Relaxed structures from a DFT study of these cases:
- a Si vacancy with added 3 H near the interface of HfO2/SiO2 on Si(001)
- a Si vacancy near the interface of HfO2/SiO2 on Si(001)

They can include metastable forms and reference structures, such as a clean host or a free molecule. Learned potentials proposed many of the starting structures, and made any amorphous part.

A periodic cell (H7Hf33O130Si121, charge -1), relaxed in r2SCAN:
291
Lattice="10.8885 0 0 0 10.8885 0 1.0762 -0.3654 37.9438" pbc="T T T"
O 2.859 2.734 0.105
O 8.324 8.113 0.159
Si 9.467 9.271 0.243
Si 4.039 3.859 0.267
Si 1.6 1.737 0.403
Si 2.01 7.052 0.36
Si 4.11 9.388 0.399
Si 7.207 6.974 0.479
Si 7.518 1.799 0.55
Si 9.189 3.581 0.585
Si 0.248 8.152 1.522
Si 2.836 0.054 1.595
Si 5.68 2.783 1.626
Si 8.491 0.022 1.696
Si 3.035 5.467 1.702
Si 5.64 8.199 1.726
Si 0.11 2.77 1.837
Si 8.316 5.388 1.777
Si 4.282 1.384 2.957
Si 9.792 6.799 2.98
Si 1.536 9.535 2.98
Si 7.042 9.577 3.031
Si 6.929 4.103 3.135
Si 1.568 4.164 3.056
Si 4.349 6.807 3.112
Si 9.791 1.298 3.176
Si 5.639 0.035 4.369
Si 2.941 2.745 4.358
Si 8.35 2.708 4.42
Si 0.221 5.497 4.426
Si 2.917 8.194 4.37
Si 8.413 8.17 4.354
Si 5.65 5.465 4.514
Si 0.264 10.84 4.477
Si 4.29 9.552 5.744
Si 1.619 1.378 5.766
Si 6.993 1.365 5.775
Si 4.256 4.087 5.793
Si 9.729 4.098 5.751
Si 7.064 6.833 5.781
Si 1.574 6.853 5.775
Si 9.745 9.501 5.785
Si 2.956 0.024 7.147
Si 8.378 -0.003 7.111
Si 0.217 2.736 7.094
Si 5.645 2.735 7.129
Si 2.914 5.48 7.13
Si 5.667 8.191 7.104
Si 8.397 5.456 7.152
Si 0.211 8.164 7.164
Si 4.319 1.384 8.512
Si 9.754 1.366 8.459
Si 1.536 4.126 8.467
Si 7.008 4.085 8.491
Si 4.303 6.831 8.479
Si 9.744 6.813 8.539
Si 1.578 9.537 8.501
Si 7.038 9.523 8.479
Si 5.702 -0.005 9.826
Si 11.077 -0.013 9.849
Si 8.392 2.714 9.821
Si 2.922 2.79 9.794
Si 5.665 5.478 9.841
Si 11.089 5.45 9.897
Si 2.955 8.191 9.866
Si 8.371 8.176 9.894
Si 1.589 1.389 11.1
Si 7.111 1.281 11.181
Si 9.675 4.096 11.221
Si 4.2 4.218 11.166
Si 1.553 6.862 11.232
Si 4.376 9.537 11.205
Si 7.011 6.8 11.252
Si 9.711 9.545 11.288
H 6.284 2.199 11.979
H 4.983 3.372 12.089
Si 3.035 0.116 12.431
Si 11.063 2.66 12.445
Si 8.302 5.415 12.648
Si 2.932 5.561 12.599
Si 5.685 8.171 12.644
Si 11.105 8.205 12.624
Si 8.339 -0.024 12.711
H 5.39 2.164 13.726
Si 1.547 4.044 13.71
Si 1.702 9.641 13.759
Si 9.723 6.807 13.942
Si 9.759 1.371 13.955
Si 6.959 4.047 14.011
Si 4.266 1.23 14.103
Si 4.285 6.869 14.061
Si 7 9.492 14.163
Si 2.601 2.512 15.106
Si 10.97 5.197 15.089
Si 0.541 0.21 15.169
Si 8.72 3.084 15.196
Si 3.273 8.703 15.229
Si 5.952 5.731 15.308
Si 5.077 10.298 15.338
Si 8.241 7.868 15.47
O 1.485 1.451 15.673
O 9.939 4.078 15.759
O 7.002 6.882 15.842
H 0.896 5.849 16.144
O 3.031 3.37 16.424
O 8.182 2.26 16.524
O 11.195 10.234 16.559
O 5.163 5.366 16.711
O 2.456 8.588 16.693
H 5.376 10.65 16.758
O 8.927 8.141 16.962
Si 1.281 9.352 17.525
Si 7.87 2.731 18.024
Si 2.588 3.419 17.97
O 6.461 3.527 18.023
O 10.025 5.943 17.998
O 1.067 4.006 18.12
Si 5.316 4.66 18.131
Si 9.783 7.534 18.198
O 11.217 8.279 18.281
O 2.688 1.934 18.588
O 9.218 3.497 18.56
Si 10.493 4.526 18.646
O 3.821 4.25 18.656
O 1.991 10.275 18.662
O 7.513 1.467 18.952
O 5.933 5.615 19.302
Si 2.072 0.769 19.496
O 8.995 7.752 19.644
O 11.45 1.268 19.87
O 6.675 10.07 19.986
Si 7.547 0.542 20.25
O 10.718 4.795 20.227
O 9.132 0.235 20.491
Si 6.375 5.197 20.801
O 2.924 0.587 20.862
Si 10.405 1.032 21.049
O 7.819 4.547 21.099
Si 9.189 7.995 21.233
Hf 5.998 8.793 21.296
O 5.277 4.159 21.436
O 6.367 6.661 21.529
O 7.065 1.224 21.631
O 10.348 8.962 21.622
O 3.244 5.763 21.667
Hf 9.714 4.472 21.812
O 10.044 2.42 21.893
O 4.147 8.236 21.904
O 9.321 6.587 22.095
O 7.843 8.567 22.062
O 2.836 3.151 22.162
Si 3.88 4.368 22.184
O 1.545 7.705 22.154
O 11.085 0.295 22.33
Si 3.007 7.189 22.374
O 5.401 10.271 22.567
Hf 3.132 1.038 22.764
O 11.283 4.817 23.149
Hf 0.694 9.244 23.128
Hf 7.573 6.63 23.33
O 2.59 9.963 23.29
Hf 6.573 0.854 23.513
O 4.89 1.952 23.568
O 1.595 1.823 23.745
O 3.836 4.597 23.847
O 6.461 5.001 23.826
Hf 10.437 1.551 23.942
O 8.408 1.986 23.998
O 8.852 4.869 23.96
O 3.337 7.204 24.051
O 5.873 7.609 24.057
Hf 4.442 9.193 24.116
Hf 1.84 3.836 24.17
Hf 10.423 6.041 24.724
O 11.457 7.837 24.664
O 10.628 10.614 24.727
O 8.72 7.457 24.787
O 6.219 10.151 24.882
Hf 7.501 3.607 25.009
Hf 5.032 5.921 24.985
O 3.715 0.338 25.065
O 10.992 3.074 25.257
O 6.574 1.675 25.532
O 1.37 5.486 25.466
Hf 4.533 2.2 25.703
O 2.712 3.019 25.901
O 5.582 4.01 25.939
Hf 2.151 7.321 26.006
O 3.71 8.775 26.026
O 6.692 6.276 26.328
O 3.752 6.023 26.508
O 8.601 9.774 26.517
O 9.783 6 26.604
Hf 6.819 -0.236 26.741
O 1.452 0.779 26.847
Hf 8.292 7.589 26.776
Hf 10.52 10.426 26.78
O 7.99 3.76 26.905
O 1.277 9.126 26.866
Hf 3.02 10.478 26.898
O 9.92 1.456 27.033
Hf 0.935 2.719 27.15
O 4.686 0.905 27.349
O 6.485 8.83 27.55
Hf 6.503 4.918 27.89
O 9.968 7.949 28.015
O 1.94 6.909 28.068
O 7.259 1.139 28.182
O 10.384 3.917 28.197
O 2.231 3.799 28.317
Hf 8.871 2.499 28.372
O 4.895 3.684 28.468
Hf 3.375 5.476 28.491
O 8.019 6.173 28.547
Hf 9.951 5.859 28.742
O 5.218 6.4 28.845
O 2.769 9.724 28.864
O 10.614 10.338 28.867
Hf 0.829 8.516 28.97
Hf 5.589 1.884 29.196
O 0.918 1.871 29.344
O 7.292 3.471 29.399
Hf 5.756 8.339 29.379
O 5.403 10.497 29.66
O 3.718 1.513 29.89
O 11.063 6.94 30.106
Hf 2.349 2.976 30.194
O 9.272 1.883 30.267
O 2.895 5.119 30.378
O 7.372 8.211 30.357
Hf 3.598 10.371 30.517
Hf 10.892 0.493 30.577
O 9.531 4.667 30.733
O 4.399 8.48 30.883
O 0.914 9.365 30.878
O 5.843 2.504 31.231
Hf 7.921 3.247 31.388
O 1.935 0.859 31.598
O 1.047 3.69 31.649
Si 7.703 8.406 31.927
Si 10.569 4.506 31.952
O 3.495 3.384 32.063
O 7.064 4.931 32.064
Hf 11.158 7.87 32.132
O 2.387 7.214 32.249
O 9.165 7.844 32.185
O 9.873 0.094 32.268
O 7.455 9.953 32.302
Si 4.823 2.599 32.505
Hf 2.506 5.187 32.456
O 7.8 1.707 32.616
O 11.228 5.817 32.614
O 6.495 7.592 32.745
O 3.197 9.838 32.693
Si 8.4 0.248 32.913
O 4.249 1.115 32.87
O 4.717 5.946 32.935
Si 2.734 0.476 32.987
Hf 4.047 7.955 32.951
O 9.748 3.595 33.054
Si 6.367 5.939 33.084
O 5.435 3.313 33.836
O 11.184 8.725 33.917
O 1.913 0.779 34.306
O 2.431 5.204 34.414
O 8.251 0.068 34.535
O 7.177 5.837 34.495
Si 9.971 3.441 34.719
O 3.404 7.622 34.804
O 11.498 2.885 35.05
O 8.773 2.513 35.238
O 9.246 7.469 35.22
O 3.476 2.541 35.306
O 9.628 4.917 35.266
Si 1.946 1.958 35.434
Si 5.104 2.799 35.367
Si 2.432 6.458 35.435
Si 10.742 8.143 35.351
O 6.188 1.568 35.509
Si 8.475 6.063 35.464
Si 7.801 1.242 35.551
O 11.81 6.982 35.709
O 5.433 3.812 36.599
O 10.8 9.229 36.585
O 1.856 1.271 36.895
O 2.86 5.893 36.895
O 8.157 0.781 37.044
O 7.855 5.998 36.961
H 5.834 9.592 37.128
H 10.745 3.633 37.195
O 4.106 7.887 37.856

A periodic cell (H7Hf33O130Si121, charge +1), relaxed in HSE06:
291
Lattice="10.8885 0 0 0 10.8885 0 1.0762 -0.3654 37.9438" pbc="T T T"
O 2.848 2.733 0.174
O 8.309 8.125 0.229
Si 9.457 9.272 0.249
Si 4.026 3.856 0.275
Si 1.588 1.733 0.412
Si 1.999 7.057 0.356
Si 4.098 9.399 0.411
Si 7.194 6.979 0.486
Si 7.504 1.805 0.56
Si 9.171 3.582 0.608
Si 0.236 8.152 1.525
Si 2.821 0.06 1.609
Si 5.666 2.789 1.64
Si 8.48 0.025 1.698
Si 3.022 5.469 1.7
Si 5.624 8.201 1.732
Si 0.094 2.768 1.845
Si 8.299 5.392 1.791
Si 4.265 1.39 2.959
Si 1.555 4.168 3.048
Si 9.78 6.804 2.978
Si 1.518 9.536 2.979
Si 7.028 9.581 3.026
Si 6.912 4.112 3.141
Si 4.331 6.809 3.109
Si 9.774 1.299 3.177
Si 8.397 8.176 4.346
Si 5.622 0.038 4.356
Si 2.918 2.748 4.353
Si 8.336 2.713 4.41
Si 0.208 5.5 4.416
Si 2.897 8.193 4.36
Si 5.632 5.475 4.516
Si 0.246 10.84 4.474
Si 9.715 4.104 5.733
Si 4.269 9.557 5.72
Si 1.593 1.378 5.76
Si 6.974 1.369 5.754
Si 4.237 4.089 5.778
Si 7.051 6.846 5.776
Si 1.556 6.854 5.762
Si 9.728 9.501 5.777
Si 2.934 0.016 7.126
Si 8.352 0.006 7.094
Si 5.63 2.733 7.104
Si 11.076 2.743 7.084
Si 2.897 5.477 7.108
Si 8.392 5.463 7.131
Si 5.639 8.207 7.087
Si 11.083 8.165 7.151
Si 9.726 1.352 8.449
Si 1.524 4.119 8.44
Si 6.987 4.099 8.448
Si 4.284 6.836 8.441
Si 4.293 1.389 8.473
Si 9.735 6.812 8.524
Si 1.562 9.534 8.483
Si 7.034 9.527 8.464
Si 5.628 -0.013 9.824
Si 11.061 -0.01 9.828
Si 2.902 2.775 9.763
Si 8.363 2.762 9.821
Si 5.657 5.495 9.79
Si 2.939 8.176 9.835
Si 11.09 5.441 9.864
Si 8.352 8.175 9.873
Si 7.23 1.125 11.047
Si 1.579 1.373 11.08
Si 4.251 4.167 11.088
Si 9.706 4.09 11.21
Si 1.571 6.822 11.2
Si 6.989 6.807 11.222
Si 4.344 9.496 11.204
Si 9.694 9.546 11.248
H 5.135 3.233 11.847
Si 2.965 0.043 12.408
Si 11.079 2.649 12.433
Si 2.976 5.501 12.569
Si 8.376 5.486 12.578
Si 5.679 8.157 12.637
Si 11.097 8.169 12.593
Si 8.317 -0.031 12.771
H 5.388 1.785 13.332
H 6.341 3.264 13.399
Si 1.574 4.026 13.691
Si 1.679 9.565 13.751
Si 9.816 1.335 13.944
Si 4.257 1.128 14.034
Si 9.757 6.801 13.96
Si 4.263 6.863 14.036
Si 7.175 4.221 14.154
Si 6.983 9.447 14.177
Si 2.659 2.507 15.071
Si 11.025 5.185 15.089
Si 0.584 0.158 15.162
Si 3.255 8.669 15.239
Si 8.832 2.987 15.262
Si 5.062 10.252 15.338
Si 5.879 5.79 15.36
Si 8.267 7.857 15.489
O 1.581 1.383 15.557
O 9.994 4.054 15.724
O 7.026 6.858 15.804
H 0.935 5.845 16.142
O 3.039 3.336 16.403
O 8.254 2.183 16.551
O 11.235 10.239 16.562
O 5.114 5.426 16.739
O 2.456 8.572 16.688
H 5.349 10.652 16.743
O 8.945 8.118 16.956
Si 1.3 9.349 17.555
O 6.5 3.562 17.835
Si 7.88 2.735 18.034
Si 2.592 3.386 17.965
O 10.065 5.938 17.972
O 1.084 4.007 18.093
Si 5.332 4.641 18.133
Si 9.799 7.518 18.219
O 11.225 8.273 18.264
O 2.666 1.897 18.548
O 9.231 3.514 18.51
O 3.848 4.19 18.626
Si 10.517 4.527 18.663
O 2.019 10.262 18.67
O 7.44 1.54 18.992
O 5.968 5.551 19.301
Si 2.083 0.758 19.523
O 9.005 7.743 19.632
O 0.572 1.244 19.878
O 6.663 10.091 19.976
O 10.721 4.783 20.225
Si 7.531 0.557 20.264
O 9.129 0.274 20.42
Si 6.388 5.195 20.829
O 2.948 0.602 20.863
Si 10.392 1.036 21.049
O 7.825 4.536 21.1
Si 9.195 7.997 21.232
Hf 5.994 8.817 21.313
O 5.275 4.175 21.448
O 6.381 6.675 21.505
O 10.364 8.954 21.594
O 7.085 1.209 21.657
O 3.248 5.775 21.673
Hf 9.716 4.476 21.841
O 10.043 2.428 21.878
O 4.15 8.242 21.864
O 7.854 8.576 22.045
O 9.313 6.587 22.076
O 1.557 7.721 22.148
O 2.853 3.162 22.177
Si 3.883 4.387 22.206
O 11.032 0.286 22.334
Si 3.018 7.207 22.371
O 5.404 10.28 22.586
Hf 3.144 1.052 22.788
Hf 0.697 9.247 23.127
O 11.277 4.819 23.155
Hf 7.576 6.656 23.338
O 2.591 9.975 23.28
Hf 6.579 0.86 23.545
O 4.894 1.956 23.584
O 1.583 1.832 23.719
O 6.469 5.03 23.83
O 3.836 4.62 23.857
O 8.855 4.881 23.946
Hf 10.436 1.556 23.951
O 8.407 2.005 24.004
O 3.349 7.233 24.043
O 5.877 7.63 24.043
Hf 4.437 9.214 24.137
Hf 1.841 3.843 24.184
Hf 10.423 6.048 24.737
O 11.461 7.842 24.659
O 10.637 10.627 24.735
O 8.728 7.457 24.79
O 6.215 10.169 24.904
Hf 7.497 3.625 25.02
Hf 5.039 5.937 24.994
O 3.709 0.347 25.065
O 11.003 3.076 25.26
O 6.577 1.693 25.537
O 1.373 5.498 25.461
Hf 4.536 2.207 25.716
O 2.711 3.019 25.896
O 5.582 4.024 25.933
Hf 2.152 7.331 26.014
O 3.704 8.79 26.031
O 6.694 6.284 26.331
O 3.751 6.043 26.511
O 8.605 9.781 26.525
O 9.784 6.009 26.611
Hf 6.823 -0.234 26.766
Hf 8.297 7.596 26.79
Hf 10.524 10.444 26.79
O 1.453 0.787 26.86
O 7.981 3.769 26.915
O 1.276 9.134 26.873
Hf 3.014 10.486 26.914
O 9.925 1.471 27.047
Hf 0.93 2.724 27.164
O 4.687 0.91 27.35
O 6.506 8.832 27.568
Hf 6.506 4.932 27.9
O 9.97 7.944 28.025
O 1.936 6.913 28.068
O 7.256 1.151 28.191
O 10.381 3.926 28.208
O 2.236 3.796 28.323
Hf 8.867 2.511 28.384
O 4.903 3.69 28.467
Hf 3.372 5.48 28.493
O 8.021 6.186 28.549
Hf 9.952 5.87 28.748
O 5.211 6.408 28.849
O 2.767 9.728 28.873
O 10.617 10.339 28.87
Hf 0.828 8.523 28.975
Hf 5.589 1.893 29.204
O 0.916 1.879 29.363
O 7.291 3.478 29.413
Hf 5.764 8.345 29.395
O 5.395 10.493 29.648
O 3.725 1.519 29.905
O 11.06 6.949 30.115
Hf 2.349 2.981 30.205
O 9.26 1.881 30.273
O 2.888 5.118 30.378
O 7.373 8.227 30.383
Hf 3.601 10.378 30.523
Hf 10.886 0.496 30.583
O 9.536 4.654 30.767
O 4.41 8.495 30.902
O 0.903 9.37 30.882
O 5.852 2.497 31.248
Hf 7.923 3.25 31.399
O 1.937 0.859 31.609
O 1.062 3.697 31.669
Si 7.711 8.42 31.946
Si 10.582 4.504 31.977
O 3.509 3.4 32.063
O 7.07 4.928 32.097
Hf 11.158 7.872 32.132
O 9.17 7.858 32.204
O 9.877 0.104 32.28
O 2.398 7.225 32.262
O 7.462 9.963 32.331
Si 4.823 2.604 32.511
Hf 2.516 5.2 32.455
O 7.818 1.721 32.645
O 11.241 5.823 32.618
O 3.208 9.851 32.703
O 6.508 7.599 32.765
Si 8.411 0.258 32.928
O 4.241 1.131 32.892
Si 2.734 0.482 32.995
O 4.73 5.964 32.955
Hf 4.058 7.967 32.957
O 9.783 3.6 33.097
Si 6.378 5.951 33.099
O 5.423 3.312 33.853
O 11.187 8.714 33.934
O 1.914 0.788 34.317
O 2.433 5.22 34.421
O 7.184 5.849 34.517
O 8.265 0.076 34.554
Si 9.987 3.443 34.748
O 3.418 7.636 34.822
O 11.507 2.888 35.111
O 8.798 2.511 35.281
O 9.626 4.91 35.312
O 9.261 7.462 35.263
Si 1.95 1.952 35.45
O 3.482 2.526 35.355
Si 5.105 2.79 35.373
Si 2.445 6.473 35.432
Si 10.754 8.139 35.361
O 6.2 1.577 35.528
Si 8.479 6.062 35.478
Si 7.811 1.25 35.558
O 11.832 7.002 35.75
O 5.425 3.794 36.625
O 10.79 9.223 36.607
O 1.862 1.256 36.915
O 2.872 5.904 36.901
O 7.852 6.006 36.98
O 8.14 0.793 37.067
H 5.823 9.607 37.147
H 10.737 3.651 37.23
O 4.085 7.906 37.9

A periodic cell (H7Hf33O130Si121, net moment 1 μB), relaxed in HSE06:
291
Lattice="10.8885 0 0 0 10.8885 0 1.0762 -0.3654 37.9438" pbc="T T T"
O 2.854 2.725 0.151
O 8.317 8.114 0.207
Si 4.031 3.848 0.281
Si 9.462 9.265 0.257
Si 1.596 1.726 0.418
Si 2.005 7.052 0.366
Si 4.103 9.39 0.418
Si 7.2 6.974 0.493
Si 7.51 1.796 0.569
Si 9.176 3.572 0.613
Si 0.242 8.146 1.532
Si 2.827 0.051 1.613
Si 5.671 2.779 1.643
Si 8.484 0.016 1.705
Si 3.027 5.462 1.706
Si 5.631 8.195 1.738
Si 0.101 2.76 1.849
Si 8.305 5.385 1.793
Si 4.272 1.381 2.965
Si 9.785 6.796 2.984
Si 1.524 9.529 2.987
Si 7.033 9.573 3.036
Si 6.918 4.102 3.143
Si 1.56 4.16 3.057
Si 4.339 6.8 3.116
Si 9.781 1.291 3.183
Si 5.629 0.032 4.366
Si 2.929 2.74 4.358
Si 8.34 2.705 4.416
Si 0.213 5.492 4.423
Si 2.906 8.187 4.367
Si 8.404 8.168 4.354
Si 5.64 5.463 4.518
Si 0.252 10.832 4.481
Si 9.722 4.093 5.742
Si 4.279 9.548 5.732
Si 1.607 1.371 5.763
Si 6.981 1.363 5.767
Si 4.247 4.08 5.787
Si 1.563 6.848 5.768
Si 7.057 6.832 5.778
Si 9.731 9.498 5.787
Si 2.945 0.013 7.135
Si 8.36 0 7.105
Si 5.634 2.729 7.119
Si 11.087 2.725 7.084
Si 2.905 5.472 7.114
Si 8.394 5.453 7.139
Si 5.658 8.196 7.089
Si 11.09 8.16 7.154
Si 1.526 4.114 8.441
Si 4.291 6.835 8.446
Si 4.306 1.374 8.494
Si 9.724 1.367 8.457
Si 7.001 4.087 8.467
Si 9.735 6.812 8.526
Si 1.563 9.534 8.488
Si 7.016 9.535 8.472
Si 5.679 0.008 9.836
Si 11.053 -0.015 9.828
Si 8.352 2.719 9.828
Si 2.907 2.774 9.764
Si 5.658 5.486 9.794
Si 2.948 8.181 9.837
Si 11.091 5.439 9.864
Si 8.357 8.185 9.868
Si 1.573 1.373 11.074
Si 4.241 4.173 11.103
Si 7.084 1.287 11.185
Si 9.693 4.08 11.186
Si 1.576 6.823 11.199
Si 6.989 6.814 11.213
Si 4.359 9.519 11.185
Si 9.695 9.542 11.268
H 5.095 3.251 11.894
Si 2.97 0.049 12.4
Si 11.068 2.65 12.425
Si 2.97 5.509 12.563
Si 8.377 5.487 12.561
Si 5.682 8.171 12.627
Si 11.104 8.168 12.577
Si 8.313 -0.023 12.705
H 5.362 1.835 13.367
H 6.327 3.279 13.404
Si 1.567 4.027 13.681
Si 1.675 9.576 13.743
Si 9.793 1.326 13.925
Si 9.753 6.807 13.947
Si 4.241 1.141 14.042
Si 4.262 6.875 14.025
Si 7.173 4.235 14.146
Si 6.998 9.475 14.153
Si 0.568 0.17 15.15
Si 2.637 2.505 15.067
Si 11.013 5.186 15.071
Si 8.83 2.991 15.24
Si 3.256 8.683 15.223
Si 5.883 5.808 15.345
Si 5.069 10.257 15.321
Si 8.259 7.874 15.468
O 1.55 1.399 15.581
O 9.99 4.056 15.73
O 7.022 6.876 15.815
H 0.924 5.844 16.128
O 3.033 3.34 16.401
O 8.25 2.195 16.544
O 11.225 10.242 16.556
O 5.122 5.43 16.733
O 2.46 8.582 16.685
H 5.349 10.646 16.732
O 8.943 8.127 16.948
Si 1.297 9.355 17.534
O 6.495 3.56 17.861
Si 7.882 2.739 18.021
Si 2.592 3.395 17.955
O 10.058 5.946 17.981
O 1.083 4.011 18.102
Si 5.328 4.648 18.121
Si 9.798 7.53 18.201
O 11.225 8.281 18.263
O 9.226 3.518 18.521
O 2.668 1.911 18.559
O 3.845 4.201 18.624
Si 10.513 4.531 18.652
O 2.009 10.267 18.666
O 7.457 1.538 18.987
O 5.959 5.558 19.3
Si 2.077 0.762 19.509
O 9.009 7.754 19.629
O 0.567 1.25 19.877
O 6.664 10.096 19.977
O 10.718 4.784 20.223
Si 7.532 0.563 20.258
O 9.126 0.27 20.441
Si 6.38 5.195 20.821
O 2.937 0.604 20.86
Si 10.394 1.038 21.048
O 7.818 4.543 21.11
Si 9.194 7.997 21.225
Hf 5.995 8.813 21.299
O 5.272 4.173 21.449
O 6.369 6.672 21.508
O 10.354 8.957 21.613
O 7.077 1.218 21.651
O 3.246 5.778 21.675
Hf 9.715 4.479 21.828
O 10.043 2.427 21.884
O 4.151 8.246 21.883
O 7.848 8.57 22.04
O 9.313 6.588 22.076
O 2.846 3.167 22.177
Si 3.88 4.388 22.203
O 1.557 7.724 22.152
O 11.043 0.291 22.333
Si 3.015 7.208 22.375
O 5.412 10.274 22.581
Hf 3.135 1.053 22.774
Hf 0.696 9.251 23.129
O 11.274 4.819 23.156
Hf 7.574 6.649 23.33
O 2.592 9.978 23.282
Hf 6.577 0.861 23.535
O 4.888 1.951 23.578
O 1.583 1.834 23.723
O 6.466 5.025 23.832
Hf 10.435 1.559 23.946
O 3.834 4.619 23.856
O 8.406 2.003 24.005
O 8.851 4.882 23.951
O 3.345 7.23 24.047
O 5.876 7.623 24.051
Hf 4.44 9.21 24.131
Hf 1.839 3.844 24.182
Hf 10.42 6.05 24.733
O 11.458 7.845 24.662
O 10.635 10.63 24.734
O 8.722 7.455 24.787
O 6.217 10.168 24.899
Hf 7.497 3.624 25.019
Hf 5.038 5.934 24.995
O 3.71 0.344 25.071
O 11.002 3.075 25.261
O 6.573 1.692 25.532
O 1.37 5.499 25.46
Hf 4.533 2.203 25.71
O 2.71 3.02 25.896
O 5.581 4.022 25.936
Hf 2.152 7.331 26.013
O 3.704 8.788 26.029
O 6.693 6.282 26.334
O 3.749 6.04 26.511
O 8.606 9.78 26.524
O 9.782 6.01 26.609
Hf 6.824 -0.232 26.76
Hf 8.297 7.593 26.786
Hf 10.525 10.443 26.789
O 1.455 0.786 26.86
O 7.981 3.767 26.915
O 1.277 9.134 26.874
Hf 3.017 10.484 26.914
O 9.927 1.469 27.049
Hf 0.932 2.723 27.163
O 4.689 0.912 27.351
O 6.503 8.836 27.566
Hf 6.506 4.93 27.901
O 9.97 7.944 28.024
O 1.938 6.914 28.069
O 7.257 1.152 28.187
O 10.382 3.926 28.205
O 2.237 3.797 28.322
Hf 8.869 2.511 28.384
O 4.904 3.693 28.473
Hf 3.374 5.48 28.495
O 8.021 6.185 28.549
Hf 9.953 5.869 28.749
O 5.212 6.41 28.849
O 2.77 9.728 28.876
O 10.619 10.339 28.869
Hf 0.828 8.522 28.976
Hf 5.59 1.892 29.205
O 0.918 1.879 29.361
O 7.293 3.477 29.413
Hf 5.764 8.347 29.394
O 5.399 10.498 29.652
O 3.725 1.52 29.901
O 11.063 6.946 30.112
Hf 2.351 2.982 30.205
O 9.264 1.881 30.27
O 2.89 5.116 30.378
O 7.373 8.226 30.379
Hf 3.604 10.379 30.527
Hf 10.888 0.495 30.583
O 9.54 4.655 30.763
O 4.412 8.496 30.9
O 0.901 9.368 30.883
O 5.851 2.499 31.247
Hf 7.925 3.25 31.402
O 1.938 0.856 31.606
O 1.062 3.695 31.668
Si 7.713 8.416 31.944
Si 10.583 4.503 31.975
O 3.51 3.397 32.062
O 7.071 4.929 32.093
Hf 11.161 7.871 32.139
O 9.172 7.854 32.195
O 9.878 0.103 32.277
O 2.401 7.222 32.259
O 7.466 9.959 32.326
Si 4.825 2.602 32.513
Hf 2.517 5.196 32.46
O 7.817 1.715 32.634
O 11.243 5.821 32.616
O 3.206 9.847 32.701
O 6.511 7.597 32.762
Si 8.412 0.256 32.928
O 4.242 1.124 32.878
Si 2.734 0.48 32.995
O 4.733 5.962 32.952
Hf 4.058 7.963 32.962
O 9.779 3.599 33.09
Si 6.381 5.948 33.101
O 5.426 3.306 33.853
O 11.183 8.715 33.933
O 1.915 0.785 34.314
O 2.44 5.22 34.42
O 7.187 5.846 34.514
O 8.265 0.074 34.55
Si 9.988 3.44 34.748
O 3.418 7.633 34.818
O 11.51 2.884 35.096
O 3.484 2.523 35.339
O 8.796 2.507 35.265
O 9.627 4.908 35.303
O 9.261 7.459 35.251
Si 5.107 2.786 35.379
Si 2.447 6.47 35.439
Si 10.752 8.138 35.365
O 6.202 1.57 35.52
Si 1.953 1.948 35.453
Si 8.481 6.06 35.483
Si 7.814 1.245 35.563
O 11.83 6.994 35.732
O 5.429 3.79 36.623
O 10.797 9.218 36.607
O 1.866 1.252 36.912
O 2.871 5.903 36.902
O 7.855 6.002 36.979
O 8.151 0.79 37.065
H 10.731 3.626 37.225
H 5.825 9.597 37.151
O 4.094 7.895 37.891
